formula; space group; case; method; remark; result
a single Co adatom on two layers of pseudomorphic Cu on Ru(0001); -; -; transition-state theory on PBEsol with r2SCAN+rVV10's prefactor; "not checked against measurements; the added element's arrangement is assumed"; "adatom hop rate per path along the easy diffusion direction at 25 °C 2.5e+10 s⁻¹; adatom hop rate per path along the easy diffusion direction at 100 °C 7.1e+10 s⁻¹"
reaction Rh(EtCp)(cod)* → Rh(cyclo[CH2CH2CHCHCH2CHCHCH])(EtCp)* + H* on Rh(111) precovered with 7.6 O per nm²; -; 1.57 nm² cell, cod: 1,5-cyclooctadiene; harmonic transition-state theory on r2SCAN+rVV10//rev-vdW-DF2; "the same calculation in rev-vdW-DF2 missed its lab check on clean surfaces' barriers; the layer has a lower arrangement that the search missed; the layer rearranges into a higher form than its reference, and a lower one may exist; the search may have missed a lower arrangement of the layer; any barrier to entering the layer is left out; the slab's lower magnetic state isn't used; may be too fast, as any rise to the separated fragments isn't counted"; log10 of the probability of reaction per impinging gas molecule at 300 °C, provided the layer does not block it 0.0
first transition state in the aqueous oxidation of the Si-H bond of Si(OSiH3)2(SiH3)-H (a cluster model of silicon's native oxide) by H2O2 with NH3; -; "3 further explicit waters, etchant at 1 mol/L, its parts already together, multistep oxidation; at this point: Si-O forms and H transfer"; ωB97M-V/SMD//B3LYP-D4; -; "Si-H WBO (bond to leaving group) 0.88; partial charge on the central Si from IAO population analysis 1.22 e; IAO atomic charge on the departing H atom -0.18 e; Wiberg bond order of the Si–O bond being formed 0.10"
Zn segregant at the Ta-terminated Ir(111)/WC-type TaN(0001) coincidence interface; -; A = 1.02 nm² per solute, coincidence lattice of 16:13 surface meshes, azimuthal rotation 13.9°, TaN strained by 2.7% and 2.7%; DFT (r2SCAN); "not checked against measurements; an idealized interface, with no sites tried inside the TaN"; ΔE_seg for the most stable segregation site, bulk Ir substitutional reference (negative = attractive) -0.26 eV
neutral In–N bond hydrolysis in In(OH)2(H2O)–NHIn(OH)2(H2O) (InN cluster model) in water; -; microsolvated by 3 additional waters, hydrolysis in pure water; LC-ωPBE-D3(BJ)/SMD//B3LYP-D4; "this method missed its lab check; the metal has fewer neighbors than in many solids, so may react far more easily than its film; the metal may hold too few waters; ωB97M-V's barriers on metals are below measured ones; forms with a further bridge, which can be much lower, were left out"; "free energy of activation ΔG_act (25 °C, max. rise from reactants or any prior minimum) 56.9 kJ/mol; per-bond log10 TST rate (rate in s⁻¹) in water alone at T = 25 °C 2.8"
Nb3B4; Immm; -; PBEsol + Boltzmann transport; the same calculation in r2SCAN missed its lab check; "ρ_a(673 K), phonon-limited 20.6 uOhm cm; phonon-limited electrical resistivity along b at 673 K 26.5 uOhm cm; ρ_ph along the c axis at 673 K 29.1 uOhm cm; direction-averaged phonon-limited resistivity at 673 K 24.9 uOhm cm"
ZrSi2; Cmcm, #63; unsupported (010) film with a thickness of 4.71 nm, made, 31-atomic-layer slab, Si-terminated on both sides, unrelaxed spacing of 2.14 Å to the subsurface Zr layer; PBEsol on rescaled r2SCAN geometries; not checked against measurements; "formation energy per atom relative to the bulk compound at 0 K (chemical potential of excess atoms taken from silicon in the diamond structure) 0.082 eV atom⁻¹; nominal-area surface energy γ (0 K, excess atoms at the chemical potential of bulk Si in the diamond structure) 1.89 J m-2"
monoclinic HfO2; P21/c, #14; C–Sn defect pair (C(O)–Sn(Hf)), at the O site with 4 Hf neighbors (average distance 2.20 Å), spin moment 1 μB in the -1 charge state and 0 μB in the -2 charge state; hybrid DFT (HSE06); "one charge is never the lowest (negative U); such barriers missed their lab check, and real ones can be far lower"; "electron capture barrier E_b (classical, CCD, initial charge state q = -1) 0.77 eV; Marcus activation energy for electron capture by the defect in charge state -1 0.76 eV"
the reaction CH3CH(CH3)OH* → CH3CH(CH2)OH* + H* on Mo(110) precovered with 2.7 CH2CHCH2 per nm²; -; 1.12 nm² cell; RPBE//rev-vdW-DF2; -; ΔE_TS relative to the clean surface (gas-phase reference for both) 0.64 eV
adsorbed Ti monomer at a type-B step (triangular microfacet) on Os(0001); -; -; transition-state theory on RPBE with r2SCAN+rVV10's prefactor; "the same calculation in r2SCAN+rVV10 missed its lab check on barriers; the prefactor is assumed, and may be tenfold off"; "per-path rate constant for interlayer exchange down the step at 25 °C 1.2e-09 s⁻¹; per-path rate constant for interlayer exchange down the step at 100 °C 2.5e-05 s⁻¹; per-path rate constant for interlayer exchange down the step at 250 °C 2.1 s⁻¹; per-path rate constant for interlayer exchange down the step at 400 °C 1100 s⁻¹"
non-crystalline In–Ga–Zn oxide with [In]:[Ga]:[Zn] = 1:3:2; -; "In atom (bonded to 6 O; 3.16 Å from the defect) at interstitial H (charge -1; as H on metal; nearest metals Ga at 1.6 Å, Zn at 1.8 Å, Ga at 3.1 Å, In at 3.2 Å and Ga at 3.3 Å)"; HSE06 on r2SCAN geometries; "such values missed their lab check, which had only other elements; a learned potential made the glass; usually not the lowest form at this charge"; quadrupole coupling constant C_Q of ¹¹⁵In -372 MHz
(O2)_i in amorphous In–Ga–Zn–O (In:Ga:Zn = 5:1:6); -; void-adjacent site where it sits as triplet O2 in charge state 0, one O not bonded to any metal, the other bonded to Zn at 2.32 Å; DD-PBE0; "a learned potential made the glass; not checked against measurements, and a related check on crystals missed; one site in one model; includes a lasting rearrangement of the glass"; (−2/−1) double acceptor level below the conduction band 0.72 eV